According to r²SCAN, Rh at an interstitial site (Rhᵢ) in α-Al₂O₃ (q = +3) has a Bader partial charge q on one aluminum atom lying 3.7 Å from the defect center of 2.51 e. According to r²SCAN, cubic RuAl intermetallic (#221) has a Bader charge of Al (on the site beside 8 Ru and 6 Al) of 2.04 e and a Bader charge of Ru (on the site beside 8 Al and 6 Ru) of -2.04 e. According to r2SCAN on r2SCAN+rVV10 geometries, a surface Al atom (bonded to 3 N, and to Cl of the adsorbate; level with the adsorbate-free surface's top heavy atom) beside reacted AlMe2Cl (split into CH3AlCl (on Al and N) and CH3 (on Al)) on bare AlN(101̄0) surface (coverage = 1.08/nm2) (remark: other products may be lower) has a Q_Bader of Al (ground state) of 2.38 e and a q_Bader(Al) with the core hole (hole charge included) of 2.60 e. According to r2SCAN on r2SCAN+rVV10 geometries, a surface Al atom (bonded to 6 Ni and 4 Al, and to Cl of the adsorbate; level with the adsorbate-free surface's top heavy atom; one of 2 alike) beside reacted SOCl2 (split into OS (on Al and Ni) and 2 × Cl (on Al and Ni)) on bare NiAl(110) surface (coverage = 1.08/nm2) (remark: other products may be lower) has a Q_Bader of Al (ground state) of 1.68 e, a q_Bader(Al) with the core hole (hole charge included) of 0.16 e and a full span of initial-state Al 2p3/2 XPS shifts within the set of like atoms (highest − lowest) of 0.24 eV.